DFT results

Task: estimate the r2SCAN0 result for Be1 F4 Li1 O2 P1 in Fdd2.
Answer: theoretical bandgap 9.39 eV

Task: estimate the DFT (r2SCAN) result for Al1 Li1 S8 Sc4 in F-43m.
Answer: theoretical bandgap 1.57 eV

Task: estimate the DFT (r2SCAN) result for Nb4 O15 Sr6 in P-1.
Answer: theoretical bandgap 0.00 eV

In experiments on CdTe (F-43m), the band gap is 1.45 eV (bulk).
Q: What does hybrid DFT (HSE06) give for cadmium telluride (CdTe) in Im-3?
A: The theoretical bandgap is 1.62 eV.